According to DFT (LDA), Mg3InAlS6 (#160) has a hole mass (harmonic mean over directions) of 0.626 m_e.

According to TM, KLiMgS2 (I-4m2) has a hole mass (harmonic mean over directions) of 1.162 m_e.

According to r2SCAN+D3(BJ), Ba3Ca2Bi2O2 (#115) has a hole mass (harmonic mean over directions) of 0.215 m_e.

According to DFT (LDA), Ca3BPO3 (#194) (remark: doubtful) has a hole mass (harmonic mean over directions) of 1.363 m_e.

According to DFT-r2SCAN, Na2TlInI4 (P2/m) has a hole mass (harmonic mean over directions) of 0.693 m_e.

According to DFT-PBEsol, La3YS6 (#156) has a hole mass (harmonic mean over directions) of 0.459 m_e, a shear modulus (Hill average) of 20.26 GPa, a Young's modulus (Hill average) of 54.97 GPa, an elastic constant C11 of 103.0 GPa and an elastic constant C12 of 68.10 GPa.

According to DFT-r2SCAN, BaCaSbF (#129) (remark: doubtful) has a hole mass (harmonic mean over directions) of 1.007 m_e.

According to revTPSS, ZnHfN2 (#166) has a hole mass (harmonic mean over directions) of 0.580 m_e.